First-principles data

* isolated Ru adatom at the A step of stepped Ru(0001), the step having a square microfacet and Ag in every third edge site: DFT (PBEsol) (remark: the same calculation in r2SCAN+rVV10 missed its lab check on metal adatoms; the added element's arrangement is assumed; one such structure, met by chance) adsorption energy from the free atom, once it has entered or rearranged the surface -7.787 eV
* TiSi₂(111) surface reaction SiH₄* → SiH₃* + H* (C54 structure, Si-terminated slab, 8.8 at./nm² of preadsorbed Br), 1.36 nm² of surface per periodic cell: RPBE//rev-vdW-DF2 (remark: the layer has a lower arrangement that the search missed; the barrier may be too high, as the path starts above the reactants' lowest state; the surface itself rearranges; counts from the reactant's rearranged layer; the top may be too high, as its layer is in a higher form than the reactant's; the search may have missed a lower arrangement of the layer; may include a further rebuilding of the surface; the layer is metastable) energy of the transition state relative to the gas-phase reactant 2.32 eV